monoclinic yttrium zirconium nitride (Y₅ZrN₆) (C2/m); r2SCAN; R at λ = 450 nm: 26 %; R at λ = 550 nm: 19 %; R at λ = 633 nm: 11 %; R at λ = 650 nm: 10 %
tetragonal Rb₃Ta(O₂)₄ (I4̄2m); r2SCAN; ΔE_hull: 96 meV atom⁻¹; cohesive energy E_c: 4.31 eV atom⁻¹; theoretical density: 4.67 g/cm³; formation energy with SOC: -1.562 eV atom⁻¹